Simulation summary

[DFT-r2SCAN] Au interstitial in a-Zr41Si11N48, initial guess: largest voids, structure relaxed, mean across sites (remark: a learned potential made the glass): Bader charge of Au (at rest) = -0.93 e, Bader volume of Au (at rest) = 24.7 Å³, magnetic moment of Au (at rest) = 0 μB, distance from Au to its nearest atom (at rest) = 2.48 Å
[HSE06 on r2SCAN geometries] amorphous phase of In-Ga-Zn-O with 1:3:6 cation stoichiometry, Zn atom (bonded to 4 O; 3.49 Å from the defect) at interstitial H (charge -1; as H on metal; nearest metals Zn at 1.6 Å, Zn at 1.8 Å, Ga at 2.5 Å, Zn at 3.1 Å and In at 3.2 Å) (remark: such values missed their lab check; a learned potential made the glass; usually not the lowest form at this charge): quadrupole coupling C_Q of ⁶⁷Zn = -14.8 MHz
[DFT-r2SCAN] O-deficient site (V_O) with 2 H added, close to the monoclinic HfO2(001)/a-SiO2 interface, a-SiO2 side of interface 1, d = 2.0 Å (remark: one site in one model; not checked against measurements): binding energy (positive if bound) relative to 2 free H atoms (charge +2 before and after) = 4.87 eV, binding energy (positive if bound) relative to 2 free H atoms (Fermi level at mid-gap of monoclinic HfO2) = 4.87 eV
[DFT-PBEsol] MgO in the rock-salt structure, (111) film at 0% biaxial strain, space group Fm-3m, pseudocubic axes a ≤ b ≤ c (remark: the same calculation in r2SCAN+rVV10 missed its lab check; r2SCAN+rVV10 missed a lab check of how strain shifts anatase's soft mode): soft-mode share of the ionic permittivity along a = 1, soft-mode share of the ionic permittivity along b = 1, soft-mode share of the ionic permittivity along c = 1
[r2SCAN ΔSCF on r2SCAN+rVV10 geometries] clean Ta(110) surface, Cl atom (in ClSi; bonded to Si) of reacted SiHCl3 (split into ClSi (on Ta), H (on Ta) and 2 × Cl (on Ta)), θ = 0.81 nm⁻² (remark: not checked against measurements; other products may be lower): core-level Cl 2p3/2 binding-energy shift (relative to Cl bonded to Si in gaseous SiHCl3, after adding the adsorbate-free surface's work function) = -2.94 eV, initial-state part of the Cl 2p3/2 shift (relative to Cl bonded to Si in gaseous SiHCl3, after adding the adsorbate-free surface's work function) = -0.38 eV, final-state (screening) part of the Cl 2p3/2 shift (relative to Cl bonded to Si in gaseous SiHCl3, after adding the adsorbate-free surface's work function) = -2.56 eV
[DFT-HSE06] baddeleyite (ZrO2), complex of a N-for-O substitution and a F-for-O substitution, charge -1, spin 1/2, on the O site with 4 Zr at a mean 2.21 Å and the O site with 3 Zr at a mean 2.09 Å, about C1 symmetry, nucleus: Zr with 7 O at 2.06 to 2.30 Å, 5.7 Å from the atom with the most spin: net spin on the atom (in its Voronoi cell) = 0.010 electrons, net s spin on the atom (in its PAW sphere) = 0.002 electrons, net d spin on the atom (in its PAW sphere) = 0.007 electrons
[rev-vdW-DF2] α-cristobalite SiO2(101) with a single-silanol density of 4.9 nm⁻², band of the O-H stretch of hydrogen-bonded OH bonded to Si (the lower in wavenumber of 2 such; one mode per cell) at the reacting site after the step O-H* + Hf(OiPr)4 → O-Hf(OiPr)3* + iPrOH, slab model with a cell area of 1.6 nm² (remark: not checked against measurements; the product may have lower forms): infrared intensity (per cell, field normal to the surface) = 200 km/mol
[harmonic transition-state theory on optB88-vdW//rev-vdW-DF2] CH2CH* → C2H2* + H* on the Al-terminated NiAl(100) surface (remark: the same calculation in rev-vdW-DF2 missed its lab check on barriers): log10 of the forward rate constant in s⁻¹ (200 °C) = 8.4, log10 of the forward rate constant in s⁻¹ (300 °C) = 9.2, log10 of the forward rate constant in s⁻¹ (400 °C) = 9.8, log10 of the backward rate constant in s⁻¹ (300 °C, per site at unit coverages) = 4.9
[rev-vdW-DF2] Hf(CpH)Cp adsorbed on Hf/N-terminated HfN(100): net Bader charge on the adsorbate = -0.43 e, work function change on adsorption (one adsorbate per 1.54 nm²) = 0.28 eV, highest harmonic wavenumber of the adsorbate = 3155 cm-1
[DFT-r2SCAN] amorphous indium-gallium oxide (1:1 In:Ga), O atom (bonded to 2 In and 1 Ga at 1.85 to 2.09 Å), defect-free, melt-quenched sample 8 (remark: such values missed their lab check; a learned potential made the glass): quadrupole coupling C_Q of ¹⁷O = 5.02 MHz, field-gradient asymmetry η = 0.36
[DFT-r2SCAN] diffusion of the interstitial N along the coincidence interface of tetragonal MoSi2(110) with Ti(0001), heterointerface cell of 4:9 surface cells at 0.1°, Ti lattice strained to fit by 2.8% and 2.5% (remark: this method missed its lab check; an idealized interface; the defect probably lies lower away from the interface): segregation energy from the same defect in bulk MoSi2 (negative if bound) = -5.73 eV
[HSE06 on r2SCAN geometries] amorphous gallium-zinc oxide (1:1 Ga:Zn), O atom (bonded to 2 Ga and 2 Zn; 3.20 Å from the defect) at an O vacancy holding two H (charge +2; as one H on metal and a hydroxyl; the missing O was bonded to 2 Ga and 1 Zn; nearest metals Ga at 1.7 Å, Ga at 1.9 Å, Zn at 2.3 Å, Zn at 2.7 Å and Ga at 3.4 Å) (remark: such values missed their lab check; a learned potential made the glass): quadrupole coupling C_Q of ¹⁷O = -2.63 MHz
[DD-r2SCAN] monoclinic HfO2 (space group P21/c), oxygen divacancy, O sites: CN = 4 to Hf, d_avg = 2.20 Å, and CN = 3 to Hf, d_avg = 2.08 Å, M = 1 μB (q = +1), 0 μB (q = 0) (remark: such values missed their lab check): vertical emission energy if radiative (electron capture at charge +1) = 1.13 eV, vertical photoionization energy (electron release from charge 0) = 2.71 eV
[rev-vdW-DF2] nitrogen interstitial in the subsurface region of Nb(110), N in its lowest-energy position at 2.15–4.3 Å depth, 1.6 atoms nm⁻²: vibrational frequency of N in the fixed host (lowest of three modes) = 459 cm⁻¹, vibrational frequency of N in the fixed host (middle of three modes) = 472 cm⁻¹, vibrational frequency of N in the fixed host (highest of three modes) = 701 cm⁻¹
[HSE06 at r2SCAN's lattice] ordered Hf0.5Zr0.5O2 (space group Pc), complex of a Mg-for-Hf substitution and a C-for-O substitution, polar orthorhombic phase, Hf and Zr in alternate (001) planes, charge -1, at a 3-fold site of O, C1 symmetry, local vibrational mode: the only one, mainly a stretch of O-C (remark: its lab check passed, but had no case like this): harmonic wavenumber = 1056 cm-1
[HSE06 on r2SCAN geometries] amorphous phase of In-Ga-Zn-O with 1:2:1 cation stoichiometry, O atom (bonded to 1 In, 1 Ga and 1 Zn; 2.12 Å from the defect) at interstitial H (charge -1; as a hydroxyl; nearest metals Ga at 2.4 Å, Ga at 2.4 Å, In at 2.8 Å, Ga at 2.9 Å and Ga at 3.0 Å) (remark: such values missed their lab check; a learned potential made the glass; it may ionize in a larger cell; metals trap two of the electrons, and in HSE06 such forms are almost never as stable as charge +1; includes a lasting rearrangement of the glass): quadrupole coupling C_Q of ¹⁷O = -3.32 MHz
[r2SCAN+rVV10//rev-vdW-DF2] the reaction Pt(CH3)2(CO)2* → Pt(CH3)2(CO)* + CO* on Si-terminated PtSi(011) (axes b < a < c) precovered with 17.7 Pt per nm², 1.58 nm² cell (remark: the same calculation in rev-vdW-DF2 missed its lab check on clean surfaces' barriers; the clean surface's value is doubtful): energy of the transition state less that on the clean surface, both relative to the gas = -1.44 eV
[r2SCAN+rVV10 on rescaled rev-vdW-DF2 geometries] substitutional Sn on one Si site 0.4 Å below the Si-terminated ZrSi2(021) surface, c < a < b setting (remark: the same calculation in rev-vdW-DF2 missed its lab check on pure metals; reference state: not fully relaxed): segregation energy (from the like site 5.3 Å deep, negative if this site is favored) = -1.00 eV
[PBEsol on rescaled r2SCAN geometries] Ag (space group Fm-3m), freestanding 1.19-nm-thick (111)-oriented thin film, 5 atomic layers thick, top surface covered by an ordered chlorine overlayer at 6.9 atoms nm⁻², T = 300 K, current ∥ [1-21] (remark: not checked against measurements; the adsorbed atoms are so close that they probably repel and overlap): ballistic conductance per width = 11.6 G₀/nm, ballistic conductance per cross-sectional area = 0.767 ×10¹⁵ S/m², ratio to the bulk's ballistic conductance per area = 0.867, ratio to the bulk's conductivity (at the same constant relaxation time) = 0.575, ratio to the clean film's ballistic conductance (along the same crystal direction) = 0.883
[PBE0-D3(BJ) on r2SCAN+rVV10 geometries] Hf2Si2O5N2 with an amorphous structure, reaction Si-O + HCl → Si-Cl + H-O of one molecule with one Si-O bond, at one 1.6 Å bond picked for a low transition state and for a low product, with the attacked Si bonded to 3 O and 1 N, and the leaving O to 1 Si and 1 Hf at an angle of 137° to the bond (remark: the same calculation in r2SCAN+rVV10 missed its lab check on reaction energies; a learned potential made the glass; other bonds change too; the search is unsure in glasses with a metal; the attacked bond doesn't fully break): reaction energy (from the free gas and the empty glass, negative if favourable) = -0.20 eV
[r2SCAN+rVV10//rev-vdW-DF2] surface reaction of adsorbed SiH4 with adsorbed I, giving adsorbed SiH3 and HI, on the mixed Sc/Si-terminated (010) face of ScSi with axes ordered c < a < b (remark: not checked against measurements): reaction energy (each species adsorbed separately) = 2.37 eV
[r2SCAN+rVV10] SiH3(NiPr2) adsorbed on Si0.5Ge0.5(100), with OH on each dimer's Si and H on its Ge, on alternate sides of the row, coverage 0.82 per nm², intact (remark: one random arrangement of the alloy): shortest hydrogen bond (O-H···N, from the surface's H to the acceptor) = 1.69 Å, largest change in Si-N bond length on adsorption = 0.046 Å, largest change in C-N bond length on adsorption = 0.024 Å, largest change in Si-H bond length on adsorption = -0.012 Å
[LAK on r2SCAN geometries] amorphous In-Ga-Zn oxide (In:Ga:Zn = 3:1:1), In atom (bonded to 6 O; 3.81 Å from the defect) at interstitial H (charge -1; as H on metal; nearest metals Zn at 1.7 Å, In at 1.8 Å, Zn at 2.8 Å, Ga at 3.1 Å and In at 3.2 Å) (remark: such values missed their lab check, which had only other elements; a learned potential made the glass; usually not the lowest form at this charge): quadrupole coupling C_Q of ¹¹⁵In = 253 MHz
[DFT-r2SCAN] amorphous indium-zinc oxide (1:5 In:Zn), Zn atom (bonded to 4 O; 3.18 Å from the defect) at interstitial H (charge +1; as a hydroxyl; nearest metals Zn at 2.3 Å, Zn at 2.4 Å, Zn at 2.6 Å, Zn at 2.7 Å and Zn at 2.8 Å) (remark: not checked against measurements; a learned potential made the glass; includes a lasting rearrangement of the glass; without the cell's charged background, about 0.2 eV higher per unit of positive charge; with the core hole its sign may differ): initial-state Zn 1s binding-energy shift (relative to its element's mean in the defect-free film) = -0.16 eV, initial-state Zn 1s binding-energy shift (relative to the same atom without the defect) = 0.00 eV